Simulation summary

We ran r2SCAN+rVV10 on NF₃ on the (0001) face of low-quartz SiO₂ bearing 9.7 geminal silanol groups per nm² (coverage 0.70 × 10¹⁴ cm⁻², molecular state) and found that its shortest non-bonded adsorbate N to surface H distance is 2.86 Å and its maximum change in F–N bond length upon adsorption is -0.002 Å. We ran r2SCAN+rVV10 on SiMe3(NMe2) adsorbed on 4H-SiC(0001), with one H on each top Si atom (coverage 1.02 × 10¹⁴ cm⁻², molecular state) and found that its shortest non-bonded adsorbate N to surface H distance is 2.72 Å. We ran r2SCAN+rVV10 on SiMe3(NHSiMe3) adsorbed on Si0.5Ge0.5(100)-(2×1), with one H on each dimer atom (coverage 0.82 × 10¹⁴ cm⁻², molecular state) (remark: one random arrangement of the alloy) and found that its shortest non-bonded adsorbate N to surface H distance is 2.65 Å.